DFT results

compound & system & theory & remark & result \\
\hline
TiN (100), bare & reaction Mo(cht)(CO)3 → Mo(cht)(CO)2* + CO* (and then CO leaves to the gas; Mo(cht)(CO)3 = tricarbonyl(cycloheptatriene)molybdenum) at a full inhibitor layer of pyridine (bound by pyridine → C5H4N* + ½ H2; 4.5 per nm²), less one molecule per cell,, surface cell area 1.78 nm², p = 10 Pa & transition-state theory on rev-vdW-DF2//r²SCAN+rVV10 & not checked against measurements; a spectator ligand has slipped on or left its metal; an unconfirmed saddle; with estimated vibrations & log10 of the back-reaction rate constant in s⁻¹ at 250 °C 8.4; log10 of the reaction probability per impingement at T = 250 °C -21.6 \\
amorphous HfO2 film surface with an areal OH density of 6.7/nm² & reaction O-[C6H15Si]* + Hf(NMe2)4 → O-Hf(NMe2)3* + [C6H15Si]NMe2 (Hf(NMe2)4 = tetrakis(dimethylamido)hafnium) at a full inhibitor layer of butyl(dimethylamino)dimethylsilane (bound by SiMe2(nBu)(NMe2) + H* → SiC6H15* + C2H7N; 2.5 per nm²), less one molecule per cell,, surface cell area 1.19 nm², p = 10 Pa & transition-state theory on optB88-vdW//r²SCAN+rVV10 & not checked against measurements; from a constrained structure, not a true saddle; one patch of a glass that a learned potential made; with estimated vibrations & log k (base 10, k in s⁻¹) for the surface reaction from the adsorbed state at 250 °C -5.3 \\
methylated amorphous SiO2 with 2.8 Si-CH3/nm² and 1.4 OH/nm² (model of SiOCH) & (1,3-cyclohexadiene)(methylcyclopentadienyl)iridium adsorbed, 1.45 nm² surface unit cell & HSE06-D3(BJ)//r²SCAN+rVV10 & not checked against measurements; one patch of a glass that a learned potential made; the slab may have a lower form & adsorption energy of the intact molecule, negative when bound -0.91 eV \\
bare W(110) & tris(dimethylamino)silane adsorbed on a full inhibitor layer of aniline (bound by aniline → C6H6N* + ½ H2; 2.7 per nm²), less one molecule per cell,, 1.48 nm² cell & transition-state theory on rev-vdW-DF2//r²SCAN+rVV10 & not checked against measurements; with estimated vibrations & Ea(molecular desorption, 250 °C) in the Arrhenius rate law 0.82 eV; base-10 logarithm of the rate constant for desorption of the intact molecule in s⁻¹ at 150 °C 8.5; base-10 logarithm of the rate constant for desorption of the intact molecule in s⁻¹ at 250 °C 10.4; base-10 logarithm of the rate constant for desorption of the intact molecule in s⁻¹ at 350 °C 11.7 \\